DFT results

Se3S5 [P1] | rev-vdW-DF2 | E_form 0.03 eV/atom
HfMnAu4 [No. 123] | MS-B86bl (remark: doubtful: it includes the strain energy of another functional's geometry) | E_form -0.48 eV/atom
Mg2AgInSe4 [No. 121] | HSE06 | E_form -0.99 eV/atom
NaHS [No. 26] | PET-OMAD-S (machine-learned potential) | E_form -0.70 eV/atom [measured: NaHS (trigonal, R-3m): formation enthalpy -236 kJ/mol (298 K)]
Co2Al3 [R-3m] | HSE06 (remark: doubtful: it includes the strain energy of another functional's geometry) | E_form -0.19 eV/atom
hexagonal CdSe | PBEsol | E_form -0.56 eV/atom [measured: formation enthalpy -136 kJ/mol (hexagonal)]
Ca2MgO3 [No. 71] | rMS-RPBEl (remark: doubtful: it includes the strain energy of another functional's geometry) | E_form -2.62 eV/atom
ordered Mg0.2Cd0.8S [No. 119] | PBEsol+D3(BJ) (remark: doubtful: it includes the strain energy of another functional's geometry) | E_form -0.81 eV/atom
HfTaSe2Te2 [No. 8] | r2SCAN+D3(BJ) | E_form -0.92 eV/atom
TaTi3V6W2 [R3m] | PET-OMAD-S (machine-learned potential) | E_form -0.01 eV/atom
ordered Hf0.125Zr0.875Si [No. 8] | PBEsol | E_form -1.01 eV/atom
Rh2Co3Ni [No. 156] | PBEsol | E_form 0.08 eV/atom